DFT results

Formula	Symmetry	Method	Remark	Density of states within about 0.4 eV of the Fermi level [states/eV per atom]
rhombohedral Sb	R-3m	DFT (PBEsol)	doubtful	0.182